Relaxed structures from a DFT study of interstitial H in amorphous In-Sn-Zn oxide (In:Sn:Zn = 1:1:1)

They can include metastable forms and reference structures, such as a clean host or a free molecule. Learned potentials proposed many of the starting structures, and made any amorphous part.

A periodic cell (HIn20O90Sn20Zn20, charge +1), relaxed in r2SCAN:
151
Lattice="12.3666 0 0 0 12.3666 0 0 0 12.3666" pbc="T T T"
O 1.028 7.067 0.008
O 5.65 10.002 0.069
O 1.927 10.99 0.113
O 2.689 2.125 0.166
O 3.193 5.271 0.161
Zn 0.869 9.244 0.158
O 0.594 4.093 0.392
O 4.172 7.895 0.504
In 4.365 3.423 0.567
O 9.625 0.128 0.689
O 5.919 4.761 0.705
O 8.921 9.137 0.715
Zn 9.172 5.225 0.929
O 11.561 10.069 0.895
O 10.843 6.572 1.199
Zn 7.282 9.939 1.239
Sn 7.782 0.974 1.278
O 0.554 0.753 1.359
Sn 2.688 6.81 1.366
O 4.092 11.726 1.385
O 5.868 1.94 1.534
O 10.38 3.887 1.553
Sn 1.51 2.522 1.763
Zn 6.122 6.635 1.9
O 2.114 8.708 1.853
In 4.427 9.533 1.883
Sn 2.101 11.794 1.975
Sn 12.014 5.108 2.078
In 10.414 8.562 2.124
In 11.284 11.906 2.097
Zn 6.831 3.699 2.278
O 7.778 5.478 2.253
O 7.318 11.702 2.297
O 3.188 3.504 2.359
O 6.294 8.726 2.525
Zn 4.762 0.763 2.571
O 1.499 5.792 2.679
O 4.158 6.439 2.775
O 8.225 2.106 2.894
O 0.155 3.298 3.026
O 2.664 1.033 3.112
O 0.683 10.977 3.123
In 10.25 2.795 3.273
O 10.243 10.438 3.282
O 8.891 7.924 3.548
O 12.045 8.279 3.541
O 3.254 10.378 3.478
Zn 9.022 6.021 3.64
O 10.763 0.812 3.689
O 5.489 3.923 3.731
Sn 1.517 9.164 3.73
H 9.366 10.513 3.729
Sn 3.32 4.876 3.79
O 10.981 5.445 3.84
In 7.69 0.118 4.327
O 5.574 0.368 4.378
Sn 7.217 8.714 4.42
O 6.342 6.895 4.574
Zn 5.267 2.27 4.855
Zn 11.204 7.089 4.942
O 2.465 7.741 4.884
Zn 11.344 9.931 4.867
O 8.171 10.467 4.894
Zn 4.468 11.068 4.943
O 2.014 3.985 5.019
O 8.394 4.799 4.974
Zn 2.291 1.14 5.061
Zn 0.12 4.322 5.091
O 5.401 9.409 5.132
O 10.903 3.008 5.344
Sn 6.385 5.015 5.251
In 4.453 7.569 5.402
O 4.3 5.436 5.52
O 0.791 9.659 5.628
Sn 10.901 0.881 5.709
O 8.802 1.104 5.761
O 10.406 8.538 5.873
O 3.743 2.105 5.998
O 0.614 0.811 6.074
O 6.415 3.187 6.111
O 12.349 6.067 6.16
O 10.728 11.286 6.24
O 3.196 11.875 6.176
In 9.533 4.081 6.499
O 7.627 8.462 6.641
In 1.367 7.776 6.702
Sn 9.167 9.806 6.739
In 2.762 3.76 6.992
In 1.444 11.098 6.956
O 6.783 5.59 7.252
In 4.267 0.709 7.629
O 0.603 3.677 7.553
O 2.221 5.871 7.579
O 4.732 7.601 7.602
Zn 8.477 1.19 7.719
O 10.712 1.272 7.761
O 2.449 9.357 7.844
O 8.295 11.34 7.769
O 8.427 3.207 7.992
Sn 6.391 3.703 8.034
O 10.407 5.089 8.104
Sn 6.763 7.444 8.15
In 0.446 1.71 8.226
O 4.473 4.328 8.194
Sn 0.011 5.513 8.184
O 5.353 11.339 8.165
Zn 4.363 9.69 8.344
O 2.665 1.917 8.371
O 5.903 1.78 8.49
O 0.245 7.503 8.466
O 10.244 9.698 8.473
In 10.661 11.688 8.598
O 0.478 11.904 8.59
Sn 3.795 6.09 8.807
O 8.125 6.806 9.397
Zn 11.547 8.734 9.435
O 6.298 9.089 9.402
Sn 7.069 11.131 9.396
O 8.162 0.707 9.64
In 9.25 4.399 9.735
Zn 2.055 8.777 9.743
O 7.015 3.832 10.008
O 2.482 4.129 10.021
O 5.36 6.579 10.014
O 2.619 6.948 10.152
O 2.925 0.121 10.345
O 12.204 5.35 10.34
O 0.71 1.784 10.408
Sn 2.78 2.162 10.443
O 3.825 9.573 10.372
Sn 6.521 1.742 10.473
O 0.591 9.7 10.547
O 10.322 2.863 10.584
O 8.334 10.212 10.681
O 10.985 12.009 10.674
In 0.867 11.86 10.753
O 5.974 12.184 10.823
O 4.747 2.533 11.004
In 8.531 8.047 11.05
O 10.575 8.294 11.042
Zn 9.625 1.17 11.118
Sn 1.691 5.452 11.244
Sn 5.229 8.377 11.209
Zn 11.982 3.214 11.31
In 6.708 5.458 11.302
O 8.87 5.557 11.473
In 4.151 11.396 11.597
Zn 11.453 6.755 11.697
In 10.045 10.521 11.862
O 7.862 1.991 11.971
O 6.795 7.431 12.113

A periodic cell (HIn20O90Sn20Zn20, charge +1), relaxed in HSE06:
151
Lattice="12.3666 0 0 0 12.3666 0 0 0 12.3666" pbc="T T T"
O 5.629 9.989 0.074
O 1.894 11.009 0.125
O 2.681 2.132 0.179
O 3.176 5.265 0.166
Zn 0.863 9.259 0.17
O 0.584 4.082 0.406
O 4.184 7.868 0.515
In 4.356 3.432 0.554
O 9.635 0.128 0.698
O 5.906 4.768 0.67
O 8.916 9.154 0.712
Zn 9.173 5.218 0.911
O 11.542 10.072 0.898
O 10.845 6.576 1.196
Sn 7.803 0.99 1.29
Zn 7.27 9.942 1.25
O 0.557 0.78 1.398
Sn 2.677 6.795 1.369
O 4.076 11.718 1.372
O 5.889 1.959 1.548
O 10.382 3.899 1.583
Sn 1.508 2.549 1.763
Zn 6.111 6.632 1.868
O 2.124 8.692 1.858
In 4.408 9.519 1.876
Sn 2.1 11.822 1.966
Sn 12.005 5.116 2.078
In 10.401 8.569 2.126
In 11.295 11.905 2.102
O 7.769 5.466 2.236
Zn 6.804 3.708 2.282
O 7.322 11.726 2.292
O 3.189 3.511 2.358
O 6.277 8.739 2.533
Zn 4.777 0.753 2.553
O 1.478 5.792 2.662
O 4.14 6.421 2.775
O 8.259 2.096 2.897
O 0.163 3.316 3.036
O 2.679 1.031 3.114
O 0.705 10.976 3.103
In 10.278 2.776 3.27
O 10.244 10.445 3.278
O 8.873 7.926 3.526
O 12.051 8.304 3.536
O 3.262 10.364 3.469
Zn 9.006 6.015 3.631
O 10.805 0.814 3.697
Sn 1.524 9.174 3.724
H 9.375 10.514 3.73
O 5.484 3.941 3.762
Sn 3.36 4.861 3.8
O 10.979 5.466 3.836
In 7.687 0.105 4.325
O 5.585 0.382 4.374
Sn 7.217 8.715 4.414
O 6.346 6.908 4.588
Zn 5.275 2.274 4.89
Zn 11.221 7.102 4.94
O 2.473 7.774 4.896
Zn 11.348 9.932 4.868
O 8.169 10.461 4.883
Zn 4.468 11.068 4.935
O 2.043 4.015 5.033
O 8.382 4.854 5.026
Zn 2.294 1.131 5.065
Zn 0.134 4.338 5.061
O 5.412 9.411 5.134
O 10.886 3.011 5.346
Sn 6.379 5.041 5.281
In 4.457 7.587 5.391
O 4.314 5.469 5.521
O 0.8 9.663 5.626
Sn 10.902 0.882 5.711
O 8.807 1.082 5.749
O 10.381 8.548 5.849
O 3.736 2.11 6.019
O 0.607 0.822 6.081
O 6.408 3.219 6.132
O 12.351 6.062 6.168
O 10.718 11.294 6.23
O 3.198 11.875 6.183
In 9.534 4.089 6.503
O 7.631 8.473 6.644
In 1.375 7.768 6.701
Sn 9.165 9.813 6.729
In 2.755 3.759 7.016
In 1.464 11.079 6.956
O 6.751 5.606 7.285
In 4.264 0.715 7.633
O 0.623 3.675 7.587
O 2.231 5.878 7.578
O 4.748 7.617 7.594
Zn 8.484 1.19 7.71
O 10.723 1.254 7.76
O 2.452 9.346 7.846
O 8.289 11.324 7.766
O 8.42 3.218 7.988
Sn 6.379 3.714 8.05
O 10.418 5.058 8.119
Sn 6.771 7.471 8.149
In 0.461 1.695 8.217
O 4.458 4.343 8.21
Sn 0.012 5.509 8.184
O 5.347 11.357 8.168
O 2.668 1.894 8.391
Zn 4.367 9.701 8.366
O 10.258 9.701 8.444
O 5.881 1.8 8.495
O 0.241 7.492 8.452
In 10.686 11.673 8.58
O 0.491 11.887 8.573
Sn 3.82 6.128 8.767
O 8.115 6.85 9.401
Zn 11.537 8.723 9.431
O 6.288 9.105 9.401
Sn 7.067 11.134 9.384
O 8.134 0.706 9.62
In 9.258 4.346 9.739
Zn 2.055 8.755 9.744
O 6.998 3.82 10.009
O 5.355 6.594 10.015
O 2.444 4.071 10.06
O 2.631 6.918 10.128
O 12.227 5.353 10.332
O 2.916 0.102 10.374
O 0.707 1.737 10.399
O 3.824 9.556 10.39
Sn 6.503 1.726 10.466
Sn 2.768 2.131 10.462
O 0.596 9.687 10.547
O 10.331 2.845 10.604
O 8.337 10.227 10.669
In 0.865 11.835 10.736
O 10.978 11.982 10.655
O 5.966 12.169 10.802
O 4.735 2.49 11.022
In 8.523 8.084 11.033
O 10.562 8.286 11.037
Zn 9.614 1.15 11.102
Sn 1.704 5.446 11.232
Sn 5.225 8.368 11.217
Zn 12.012 3.193 11.296
In 6.715 5.467 11.28
O 8.853 5.508 11.447
In 4.159 11.385 11.595
Zn 11.471 6.765 11.698
In 10.034 10.533 11.872
O 7.846 1.94 11.956
O 6.804 7.437 12.091
O 1.047 7.061 12.357

A periodic cell (HIn20O90Sn20Zn20, charge -1), relaxed in r2SCAN:
151
Lattice="12.3666 0 0 0 12.3666 0 0 0 12.3666" pbc="T T T"
O 5.557 9.995 0.087
O 1.993 10.929 0.142
O 2.604 2.337 0.215
O 3.096 5.306 0.174
Zn 0.842 9.181 0.153
O 1.051 7.155 0.266
Zn 9.277 3.739 0.354
O 0.386 4.391 0.361
In 4.341 3.57 0.626
O 4.39 7.772 0.641
O 9.562 12.325 0.569
O 6.042 4.779 0.66
O 8.883 9.191 0.678
O 10.637 2.536 0.927
O 11.596 10.05 0.878
O 0.589 0.73 1.248
Sn 7.896 0.919 1.246
O 10.754 6.628 1.226
Zn 7.26 9.959 1.223
Sn 2.764 6.842 1.415
O 4.086 11.841 1.399
O 6.058 1.982 1.571
Zn 5.95 6.778 1.761
Sn 1.484 2.497 1.903
O 2.347 8.759 1.96
In 4.416 9.606 1.974
Sn 2.125 11.84 2.012
Sn 12.147 5.49 2.077
O 7.056 11.695 2.146
In 11.277 11.924 2.118
Zn 6.858 3.764 2.242
O 8.785 4.11 2.234
In 10.326 8.703 2.181
O 3.172 3.547 2.418
Zn 5.303 0.453 2.503
H 7.248 6.115 2.467
O 6.282 8.855 2.599
O 1.587 5.925 2.827
O 4.18 6.401 2.828
O 0.074 3.541 2.88
O 8.546 1.478 3.019
In 10.324 2.749 3.038
O 0.692 10.959 3.063
O 2.383 1.121 3.195
Zn 8.92 5.867 3.172
O 10.133 10.603 3.245
O 12.063 8.256 3.479
O 3.253 10.539 3.546
O 8.892 7.811 3.575
O 11.229 0.939 3.72
O 5.555 3.926 3.72
Sn 1.496 9.215 3.748
Sn 3.276 4.91 3.85
O 10.969 5.503 3.752
In 7.93 12.276 4.289
O 5.727 0.336 4.428
Sn 7.215 8.674 4.447
Zn 5.333 2.225 4.837
O 6.239 6.978 4.793
Zn 11.187 10.071 4.778
O 8.339 5.031 4.915
Zn 11.021 7.14 4.875
O 2.463 7.825 4.939
O 1.927 3.973 5.022
Zn 0.028 4.411 5.01
Zn 4.53 11.124 5.009
Zn 2.282 1.242 5.125
O 8.071 10.376 5.094
Sn 6.356 5.054 5.244
O 5.382 9.432 5.228
O 10.878 3.077 5.279
O 4.248 5.418 5.568
In 4.403 7.618 5.601
O 0.701 9.746 5.59
Sn 10.964 0.963 5.708
O 8.891 1.064 5.769
O 10.418 8.626 5.875
O 3.78 2.162 6.025
O 6.423 3.219 6.104
O 12.294 6.135 6.114
O 0.656 0.882 6.186
O 3.223 11.925 6.24
In 9.439 4.12 6.344
O 10.774 11.347 6.316
In 1.254 7.856 6.66
O 7.661 8.399 6.827
Sn 9.136 9.795 6.817
In 1.404 11.176 6.914
In 2.731 3.825 6.982
O 6.753 5.575 7.296
O 0.592 3.729 7.624
O 2.187 5.921 7.638
In 4.21 0.756 7.704
Zn 8.563 1.168 7.709
O 10.739 1.301 7.798
O 4.691 7.652 7.758
O 2.389 9.417 7.815
O 8.278 11.381 7.811
O 8.412 3.191 7.898
Sn 6.355 3.695 8.03
O 10.351 5.118 7.974
O 4.437 4.33 8.231
Sn 12.321 5.577 8.153
Sn 6.698 7.383 8.241
Zn 4.311 9.672 8.328
O 5.296 11.34 8.291
In 0.405 1.792 8.353
O 2.641 2.014 8.45
O 0.183 7.58 8.409
O 5.831 1.804 8.562
O 10.207 9.7 8.552
In 10.778 11.668 8.56
O 0.56 11.955 8.643
Sn 3.621 5.944 9.065
Sn 7.042 11.254 9.424
Zn 11.502 8.675 9.523
In 9.35 4.221 9.573
O 8.001 6.695 9.588
O 6.435 9.047 9.572
O 8.112 0.802 9.656
Zn 1.999 8.821 9.69
O 7.035 3.833 9.99
O 2.457 4.306 10.102
O 5.259 6.527 10.127
O 12.065 5.554 10.264
O 2.479 7.028 10.278
O 2.943 0.216 10.426
O 10.433 2.736 10.447
O 3.815 9.555 10.361
O 0.721 1.811 10.531
Sn 6.51 1.838 10.542
Sn 2.756 2.273 10.515
O 0.549 9.711 10.565
O 11.042 11.989 10.649
O 8.345 10.45 10.711
In 0.901 11.873 10.824
In 8.358 8.356 10.911
O 5.986 12.278 10.929
O 10.415 8.213 11.02
Zn 9.658 1.085 11.069
O 4.725 2.621 11.089
Sn 5.186 8.347 11.234
In 6.921 5.528 11.268
Sn 1.438 5.557 11.35
O 9.1 5.174 11.472
Zn 10.723 6.409 11.644
In 4.142 11.403 11.612
Zn 11.853 2.818 11.77
In 10.118 10.496 11.857
O 7.96 2.122 12.006
O 6.849 7.478 12.093

A periodic cell (HIn20O90Sn20Zn20, charge -1), relaxed in HSE06:
151
Lattice="12.3666 0 0 0 12.3666 0 0 0 12.3666" pbc="T T T"
Zn 0.81 9.201 0.123
O 5.543 9.988 0.095
O 2.527 2.426 0.213
O 3.04 5.327 0.18
O 1.081 7.214 0.24
O 1.977 10.912 0.157
Zn 9.267 3.717 0.343
O 0.264 4.516 0.293
In 4.284 3.632 0.591
O 6.018 4.765 0.62
O 4.378 7.771 0.63
O 9.563 12.327 0.57
O 8.88 9.2 0.667
O 10.643 2.529 0.92
O 11.574 10.064 0.864
O 10.778 6.67 1.243
Zn 7.254 9.96 1.226
O 0.622 0.708 1.295
Sn 7.914 0.92 1.265
Sn 2.749 6.862 1.412
O 4.078 11.837 1.393
O 6.115 1.969 1.603
Zn 5.943 6.781 1.76
Sn 1.525 2.441 1.964
O 2.382 8.75 2.016
In 4.416 9.594 1.976
Sn 2.136 11.8 2.024
Sn 12.147 5.49 2.064
O 7.07 11.696 2.147
In 11.293 11.903 2.132
Zn 6.84 3.785 2.226
O 8.794 4.088 2.235
In 10.323 8.703 2.178
O 3.199 3.527 2.429
Zn 5.319 0.442 2.486
H 7.202 6.045 2.491
O 6.273 8.849 2.596
O 0.1 3.53 2.825
O 1.583 5.919 2.8
O 4.168 6.384 2.802
O 8.597 1.436 3.028
In 10.346 2.724 3.014
O 0.707 10.933 3.069
O 2.417 1.08 3.216
Zn 8.925 5.847 3.194
O 10.158 10.58 3.235
O 8.866 7.808 3.539
O 12.074 8.273 3.501
O 3.266 10.546 3.544
O 11.252 0.93 3.723
O 5.563 3.94 3.74
O 10.999 5.494 3.743
Sn 3.297 4.912 3.836
Sn 1.507 9.207 3.774
In 7.916 12.288 4.31
O 5.736 0.348 4.427
Sn 7.22 8.676 4.429
O 6.261 6.984 4.812
Zn 11.193 10.053 4.785
Zn 5.333 2.238 4.852
O 8.34 5.022 4.943
Zn 11.062 7.144 4.885
O 1.944 4.003 5.008
Zn 0.034 4.419 4.991
O 2.49 7.846 4.966
Zn 4.542 11.125 5.008
Zn 2.299 1.202 5.149
O 8.071 10.376 5.076
O 5.397 9.428 5.206
O 10.884 3.067 5.268
Sn 6.361 5.062 5.257
O 4.259 5.435 5.546
In 4.429 7.624 5.612
O 0.719 9.739 5.612
Sn 10.97 0.956 5.703
O 8.903 1.065 5.774
O 10.371 8.625 5.853
O 3.773 2.168 6.041
O 6.414 3.236 6.123
O 12.317 6.132 6.114
O 0.655 0.87 6.19
In 9.438 4.079 6.341
O 10.762 11.353 6.303
O 3.236 11.928 6.257
In 1.295 7.847 6.681
O 7.659 8.42 6.847
Sn 9.126 9.807 6.812
In 1.432 11.159 6.926
In 2.737 3.843 6.966
O 6.736 5.582 7.31
O 0.626 3.733 7.633
O 2.205 5.923 7.647
In 4.218 0.772 7.711
Zn 8.57 1.159 7.717
O 4.714 7.671 7.749
O 10.761 1.288 7.792
O 2.407 9.418 7.823
O 8.252 11.373 7.803
O 8.404 3.195 7.906
Sn 6.351 3.706 8.043
O 10.365 5.075 7.958
Sn 12.321 5.575 8.135
O 4.431 4.334 8.224
Sn 6.696 7.397 8.235
In 0.429 1.788 8.333
O 5.293 11.36 8.302
O 0.167 7.575 8.376
Zn 4.336 9.668 8.351
O 2.654 2.001 8.475
O 10.22 9.721 8.521
In 10.818 11.663 8.544
O 5.815 1.827 8.579
O 0.581 11.956 8.634
Sn 3.607 5.912 9.095
Sn 7.037 11.262 9.421
Zn 11.485 8.663 9.505
In 9.358 4.211 9.566
O 7.971 6.713 9.592
O 6.41 9.05 9.577
O 8.084 0.797 9.653
Zn 2.008 8.833 9.695
O 7.011 3.827 9.996
O 2.467 4.318 10.134
O 5.228 6.528 10.141
O 12.075 5.575 10.214
O 2.463 7.028 10.255
O 3.817 9.557 10.379
O 2.909 0.224 10.499
O 0.708 1.82 10.509
Sn 2.73 2.274 10.527
O 10.408 2.741 10.468
O 0.541 9.724 10.535
Sn 6.49 1.834 10.552
O 11.04 11.979 10.635
O 8.341 10.44 10.688
In 0.893 11.865 10.82
In 8.349 8.36 10.915
O 5.968 12.273 10.914
O 10.395 8.196 10.999
Zn 9.646 1.079 11.063
O 4.697 2.586 11.123
In 6.916 5.534 11.25
Sn 5.184 8.346 11.237
Sn 1.411 5.6 11.335
O 9.09 5.162 11.455
In 4.141 11.397 11.618
Zn 10.708 6.403 11.66
Zn 11.856 2.848 11.764
In 10.093 10.515 11.858
O 7.943 2.09 12.004
O 6.842 7.475 12.081

A periodic cell (HIn20O90Sn20Zn20, charge -1), relaxed in r2SCAN:
151
Lattice="12.3666 0 0 0 12.3666 0 0 0 12.3666" pbc="T T T"
O 5.641 10.073 0.096
O 12.339 4.892 0.24
O 2.986 5.285 0.173
Zn 0.953 9.287 0.16
O 1.185 7.323 0.363
In 4.193 3.498 0.515
O 5.813 4.796 0.475
O 4.436 7.729 0.528
O 2.697 10.332 0.502
H 12.083 2.317 0.619
O 8.903 9.264 0.669
O 0.812 0.175 0.8
O 11.607 9.981 0.825
O 9.902 0.15 0.928
O 3.998 0.369 0.989
Zn 9.117 4.92 0.99
Zn 7.307 10.114 1.249
Sn 8.245 1.318 1.393
O 9.502 3.127 1.44
O 10.52 6.51 1.373
Sn 2.881 6.792 1.448
O 6.313 2.092 1.633
Sn 1.274 2.369 1.635
Zn 6.124 6.756 1.677
In 4.502 9.482 1.844
Sn 2.43 11.801 1.931
Zn 6.61 3.902 2.141
In 10.303 8.629 2.124
O 7.278 11.872 2.096
O 7.656 5.532 2.157
Sn 12.149 5.637 2.244
In 11.579 11.751 2.181
Zn 5.449 0.385 2.294
O 3.088 3.301 2.302
O 2.786 8.487 2.515
O 6.401 8.734 2.5
O 4.347 6.126 2.691
O 0.03 3.583 2.754
O 1.697 5.814 2.848
O 1.043 10.729 3.007
O 1.877 1.06 3.067
O 3.978 11.074 3.077
In 10.451 2.721 3.229
O 8.611 1.604 3.329
O 12.11 7.812 3.293
O 10.4 10.419 3.265
Zn 8.933 5.98 3.542
O 8.893 7.879 3.631
O 11.339 0.841 3.718
O 5.414 3.828 3.748
Sn 3.366 4.673 3.718
Sn 1.365 8.915 3.787
O 10.866 5.37 3.854
In 7.926 12.266 4.297
O 5.832 0.307 4.398
Sn 7.189 8.663 4.429
O 6.278 6.862 4.672
Zn 5.37 2.109 4.797
Zn 2.097 1.578 4.91
O 1.976 3.73 4.929
O 8.293 4.762 4.893
Zn 11.193 10.013 4.893
Zn 4.629 11.14 4.932
Zn 11.068 7.016 4.978
O 2.444 7.778 5.09
O 5.349 9.349 5.088
O 8.134 10.335 5.069
Zn 0.131 4.294 5.188
Sn 6.306 4.958 5.249
O 10.956 2.986 5.338
O 4.179 5.336 5.514
In 4.421 7.513 5.51
O 0.676 9.653 5.574
Sn 10.983 0.854 5.717
O 8.939 0.988 5.82
O 3.752 2.044 5.91
O 10.461 8.512 5.904
O 0.691 0.845 6.127
O 6.355 3.146 6.124
O 0.023 6.075 6.082
O 10.838 11.273 6.348
O 3.307 11.687 6.255
In 9.464 4.01 6.369
In 1.331 7.859 6.824
O 7.64 8.316 6.75
Sn 9.15 9.654 6.837
In 2.836 3.807 6.916
In 1.403 11.179 6.873
O 6.727 5.539 7.249
O 0.644 3.698 7.428
In 4.262 0.681 7.547
O 2.203 5.904 7.628
Zn 8.577 1.188 7.674
O 4.706 7.69 7.655
O 10.745 1.261 7.78
O 8.392 11.249 7.802
O 8.395 3.217 7.935
O 10.377 5.097 7.91
O 2.35 9.454 7.88
Sn 6.346 3.662 8.044
Sn 12.357 5.52 8.108
O 5.423 11.279 8.09
In 0.428 1.755 8.203
O 4.45 4.355 8.208
Sn 6.674 7.344 8.216
Zn 4.315 9.706 8.161
O 2.692 1.967 8.353
O 0.107 7.523 8.417
O 5.748 1.799 8.542
O 10.271 9.582 8.566
In 10.723 11.596 8.564
O 0.5 11.937 8.61
Sn 3.596 5.944 9.079
Sn 7.082 11.164 9.348
O 8.05 0.757 9.47
O 8.033 6.621 9.501
O 6.576 9.017 9.535
In 9.258 4.434 9.581
Zn 11.609 8.691 9.639
Zn 2.123 9.023 9.815
O 6.989 3.786 10.01
O 5.28 6.597 10.026
O 2.51 4.393 10.069
O 12.174 5.376 10.143
O 2.462 7.126 10.242
O 0.654 1.953 10.313
O 3.972 9.623 10.254
Sn 2.716 2.281 10.376
O 10.382 2.933 10.394
O 2.746 0.203 10.531
Sn 6.462 1.731 10.504
O 0.628 9.892 10.645
O 10.897 12.126 10.629
O 8.428 10.439 10.695
O 5.91 12.171 10.703
Zn 9.573 1.271 10.769
In 8.543 8.31 10.901
In 0.716 12.093 10.88
O 4.662 2.483 11.068
O 10.557 7.989 11.053
In 6.846 5.531 11.205
Sn 5.297 8.434 11.195
Sn 1.447 5.691 11.332
Zn 11.879 3.166 11.504
O 9.039 5.349 11.499
In 4.148 11.472 11.607
Zn 10.891 6.238 11.706
O 7.966 1.715 11.833
O 6.927 7.494 12.023
In 10.004 10.801 12.047
O 2.302 2.661 12.316

A periodic cell (HIn20O90Sn20Zn20, charge -1), relaxed in HSE06:
151
Lattice="12.3666 0 0 0 12.3666 0 0 0 12.3666" pbc="T T T"
O 2.393 2.571 0.022
O 5.621 10.061 0.067
O 3.073 5.301 0.165
Zn 0.96 9.25 0.186
O 0.302 4.555 0.437
O 5.87 4.79 0.435
In 4.253 3.508 0.495
O 1.131 7.209 0.474
O 4.393 7.762 0.516
O 2.71 10.296 0.515
O 8.866 9.261 0.659
O 0.74 12.287 0.678
O 9.861 0.122 0.808
O 11.585 9.869 0.838
O 4.001 0.334 0.946
H 12.195 2.1 0.867
Zn 9.181 4.899 0.939
O 10.634 6.457 1.176
Zn 7.283 10.144 1.216
Sn 8.224 1.299 1.383
O 9.544 3.098 1.416
Sn 2.922 6.776 1.474
Zn 6.184 6.792 1.638
O 6.311 2.116 1.667
Sn 1.332 2.669 1.713
In 4.462 9.517 1.827
Sn 2.385 11.849 1.858
O 7.722 5.528 2.116
In 10.28 8.644 2.11
In 11.571 11.75 2.117
O 7.26 11.892 2.087
Zn 6.623 3.935 2.15
Sn 12.203 5.744 2.216
Zn 5.425 0.395 2.28
O 3.156 3.415 2.326
O 2.788 8.475 2.529
O 6.369 8.761 2.462
O 4.401 6.157 2.696
O 0.031 3.695 2.925
O 1.743 5.819 2.879
O 1.858 1.148 2.964
O 1.059 10.763 3.013
O 3.938 11.126 3.041
In 10.477 2.689 3.195
O 10.411 10.444 3.219
O 8.641 1.582 3.296
O 12.139 7.833 3.258
O 8.854 7.908 3.543
Zn 8.918 6 3.555
O 11.344 0.835 3.703
O 5.455 3.89 3.789
Sn 3.431 4.744 3.774
O 10.854 5.509 3.777
Sn 1.375 8.951 3.781
In 7.906 12.302 4.302
O 5.827 0.352 4.397
Sn 7.179 8.708 4.364
O 6.311 6.911 4.69
Zn 5.371 2.154 4.829
Zn 2.083 1.589 4.864
Zn 11.19 10.056 4.861
Zn 4.599 11.182 4.892
O 2.029 3.774 4.962
Zn 0.139 4.334 5.035
O 8.318 4.849 4.985
Zn 11.113 7.045 4.993
O 5.355 9.397 5.006
O 8.129 10.36 5.027
O 2.451 7.812 5.101
O 10.943 3.019 5.314
Sn 6.326 5.019 5.294
O 4.217 5.416 5.536
In 4.444 7.586 5.494
O 0.662 9.644 5.565
Sn 10.993 0.885 5.701
O 8.95 1.006 5.806
O 10.408 8.55 5.821
O 3.733 2.034 5.923
O 0.693 0.862 6.114
O 6.351 3.2 6.142
O 12.362 6.014 6.116
O 10.824 11.315 6.309
O 3.306 11.667 6.279
In 9.497 4.023 6.407
In 1.351 7.817 6.832
O 7.643 8.359 6.753
Sn 9.132 9.69 6.793
In 1.401 11.16 6.853
In 2.808 3.775 6.957
O 6.683 5.566 7.293
In 4.25 0.683 7.556
O 0.679 3.685 7.573
O 4.753 7.817 7.59
Zn 8.563 1.169 7.665
O 2.2 5.894 7.695
O 10.769 1.276 7.767
O 8.362 11.263 7.78
O 8.39 3.203 7.928
O 2.311 9.429 7.877
O 10.403 4.99 8.034
Sn 6.333 3.682 8.056
O 5.405 11.308 8.096
In 0.45 1.72 8.239
O 4.418 4.333 8.239
Sn 12.354 5.493 8.169
Sn 6.645 7.405 8.189
Zn 4.293 9.73 8.155
O 2.698 1.935 8.401
O 0.078 7.486 8.396
O 5.76 1.81 8.521
O 10.288 9.621 8.47
In 10.73 11.617 8.52
O 0.506 11.916 8.584
Sn 3.527 5.838 9.197
Sn 7.063 11.184 9.333
O 8.048 0.756 9.48
O 7.946 6.716 9.515
In 9.294 4.185 9.648
Zn 11.585 8.719 9.57
O 6.529 9.058 9.554
Zn 2.114 8.951 9.803
O 6.996 3.778 9.998
O 5.207 6.602 10.016
O 2.445 4.326 10.138
O 3.934 9.597 10.245
O 12.12 5.466 10.288
O 2.393 7.054 10.306
O 0.667 1.889 10.368
Sn 2.711 2.208 10.434
O 2.74 0.15 10.529
Sn 6.451 1.718 10.481
O 10.407 2.777 10.562
O 10.912 12.015 10.591
O 0.629 9.814 10.651
O 8.403 10.483 10.677
O 5.887 12.175 10.679
In 8.417 8.382 10.85
Zn 9.555 1.111 10.913
In 0.719 12.001 10.875
O 4.666 2.486 11.041
O 10.441 8.172 10.988
In 6.859 5.556 11.145
Sn 5.246 8.423 11.188
O 9.041 5.307 11.421
Sn 1.43 5.615 11.438
Zn 10.765 6.387 11.519
Zn 11.915 3.014 11.646
In 4.147 11.44 11.591
O 7.904 1.716 11.844
O 6.876 7.489 12.015
In 10.052 10.674 11.994
